{"compound": "dissociation of Sn(O)H into SnH and O in the gas phase", "method": "PBE0-D3(BJ)//ωB97X-D3(BJ)", "remark": "not checked against measurements", "bond dissociation energy at 0 K [eV]": 3.56}
{"compound": "the gas-phase dissociation Zn(OAc)2 → Zn(OAc) + OAc", "method": "ωB97M-V//ωB97X-D3(BJ)", "remark": "not checked against measurements", "bond dissociation energy at 0 K [eV]": 4.52}
{"compound": "the gas-phase dissociation Ni(MeCp)H → Ni(MeCp) + H", "method": "B2GP-PLYP-D3(BJ)//ωB97X-D3(BJ)", "remark": "not checked against measurements", "bond dissociation energy at 0 K [eV]": 2.25}
{"compound": "NiPr2 → CH3CHNCH(CH3)2 + CH3 (gas phase)", "system": "parent molecule: diisopropylaminyl radical", "method": "CCSD(T)//ωB97X-D3(BJ)", "remark": "not checked against measurements", "bond dissociation energy at 0 K [eV]": 0.74}
{"compound": "the gas-phase dissociation CF3O → CF3 + O", "system": "parent molecule: trifluoromethoxy radical", "method": "B2GP-PLYP-D3(BJ)//ωB97X-D3(BJ)", "remark": "not checked against measurements", "bond dissociation energy at 0 K [eV]": 4.05}
{"compound": "gas-phase dissociation AuMe(N2) → Au(N2) + CH3", "method": "r²SCAN-D4//ωB97X-D3(BJ)", "remark": "not checked against measurements; a ligand is only loosely held, with no true bond", "bond dissociation energy at 0 K [eV]": 3.40}
{"compound": "IrF(CO)2 → IrF(CO) + CO (gas phase)", "method": "r²SCAN-D4//ωB97X-D3(BJ)", "remark": "not checked against measurements; includes a large, rough spin-orbit shift", "bond dissociation energy at 0 K [eV]": 2.91}
{"compound": "S2Cl2 → SCl + SCl (gas phase)", "system": "parent molecule: disulfur dichloride", "method": "B2GP-PLYP-D3(BJ)//ωB97X-D3(BJ)", "remark": "not checked against measurements", "bond dissociation energy at 0 K [eV]": 2.58}